Calculated properties

CsCl-type KH | rev-vdW-DF2 | calculated bandgap 2.27 eV
InS (space group No. 140) | HSE06 | calculated bandgap 0.74 eV; vs expt.: InS (orthorhombic, Pnnm): band gap = 1.9 eV
rhombohedral RbGeBr3 | G0W0 with spin-orbit coupling | calculated bandgap 2.69 eV; vs expt.: RbGeBr3 (perovskite): band gap = 2.74 eV
Rb2KPOS3 (space group Cm) | r2SCAN | calculated bandgap 3.36 eV
CsAsF4 (space group No. 4) | r2SCAN | calculated bandgap 4.89 eV
RbVTeO6 (space group No. 76) | r2SCAN | calculated bandgap 2.12 eV
LiBaZn3As3 (space group No. 160) | r2SCAN+rVV10 | calculated bandgap 0.64 eV
NaGaBr3 (space group No. 148) | HSE06 | calculated bandgap 3.97 eV
Ti(SCN)2S (space group P1) | r2SCAN+rVV10 | calculated bandgap 1.05 eV
Pt2B (space group No. 194) | r2SCAN | calculated bandgap 0.00 eV
ZnAu2Br4 (space group Ima2) | r2SCAN+rVV10 | calculated bandgap 2.67 eV
Mg11NiCu8Sn10 (space group No. 160), no spin | r2SCAN | calculated bandgap 0.00 eV
stibnite Sb2S3 (space group No. 62) | r2SCAN+D4 | calculated bandgap 1.51 eV; vs expt.: band gap = 1.68 eV
Ba2LaGaO5 (space group No. 57) | DD-r2SCANH with spin-orbit coupling | calculated bandgap 6.28 eV
LaGaN2 (space group No. 122) | HSE06 | calculated bandgap 2.90 eV
Zr(SeO3)2 (space group No. 4) | r2SCAN | calculated bandgap 4.64 eV
LiCaAs (space group No. 129) | r2SCAN+rVV10 | calculated bandgap 1.35 eV
KBaTiTaO6 (space group No. 160) | DD-RSH-CAM with spin-orbit coupling | calculated bandgap 4.61 eV
K2ZrS3 (space group Cmc21) | HSE06 | calculated bandgap 2.72 eV
SrPb3Te2I4 (space group No. 164) | HSE06 | calculated bandgap 1.73 eV
Ti4Cd9Ga3 (space group No. 123) | r2SCAN+rVV10 | calculated bandgap 0.00 eV
Zr6ReBi2 (space group No. 189) | PBEsol | calculated bandgap 0.00 eV
LiCeNS (space group No. 129) | DD-r2SCANH with spin-orbit coupling | calculated bandgap 2.29 eV
LiZrNSe (space group No. 59) | HSE06 | calculated bandgap 2.20 eV